Calculated properties

PBEsol+DMFT gives a neutral missing Fe atom (v_{Fe}) in trigonal Ba₃Fe₂BiO₉ (P3̄m1) (30 atoms/cell) a largest long-lived d-shell local moment in the paramagnetic state of 3.745 μB and a maximum instantaneous local moment of a d shell of 3.909 μB.

PBEsol+DMFT gives a (010) slab of monoclinic Sc₂V₂O₇ (C2/m) (8.9 Å thick) a largest long-lived d-shell local moment in the paramagnetic state of 0.802 μB, a maximum instantaneous local moment of a d shell of 1.602 μB and a quasiparticle mass enhancement of 2.524.

PBEsol+DMFT gives Co-site Al (Al_{Co}) (site 3 of 4) in tetragonal CoFe (P4mm) (1/16 substitution) a largest long-lived d-shell local moment in the paramagnetic state of 2.111 μB and a maximum instantaneous local moment of a d shell of 2.494 μB.

PBEsol+DMFT gives Ta-site Cu (Cu_{Ta}) in M'-YTaO₄ (1/4 substitution) a largest long-lived d-shell local moment in the paramagnetic state of 0.019 μB and a maximum instantaneous local moment of a d shell of 0.934 μB.

PBEsol+DMFT predicts that cubic Cu₅O₈ (F4̄3m) has a largest long-lived d-shell local moment in the paramagnetic state of 0.407 μB, a maximum instantaneous local moment of a d shell of 1.013 μB and a quasiparticle mass enhancement of 1.655.

PBEsol+DMFT gives cubic Nb₆RhAu (Pm3̄) a largest long-lived d-shell local moment in the paramagnetic state of 0.127 μB and a maximum instantaneous local moment of a d shell of 1.744 μB.

PBEsol+DMFT gives In-site Mo (Mo_{In}) in rocksalt InAs (Fm3̄m) (1/16 substitution) a largest long-lived d-shell local moment in the paramagnetic state of 0.180 μB and a maximum instantaneous local moment of a d shell of 1.849 μB.

PBEsol+DMFT predicts that monoclinic LaLuCu₂O₅ (Cm) has a largest long-lived d-shell local moment in the paramagnetic state of 0.391 μB, a maximum instantaneous local moment of a d shell of 0.908 μB and a quasiparticle mass enhancement of 1.865.

PBEsol+DMFT gives C substituting for O (4-fold site) in BaNb4O6 (Cmmm) (1 in 18) a largest long-lived d-shell local moment in the paramagnetic state of 0.152 μB and a maximum instantaneous local moment of a d shell of 1.603 μB.

PBEsol+DMFT gives CoNi3Cu4 (Fmm2) a largest long-lived d-shell local moment in the paramagnetic state of 1.362 μB, a maximum instantaneous local moment of a d shell of 1.729 μB and a quasiparticle mass enhancement of 3.534.

PBEsol+DMFT gives Ta2NbVN4 (Pmm2) a largest long-lived d-shell local moment in the paramagnetic state of 0.042 μB and a maximum instantaneous local moment of a d shell of 1.679 μB.

PBEsol+DMFT gives a (101) slab of tetragonal MnFe₂F₈ (I4̄2m) (8.7 Å thick) (remark: not the ground state) a largest long-lived d-shell local moment in the paramagnetic state of 4.908 μB and a maximum instantaneous local moment of a d shell of 4.917 μB.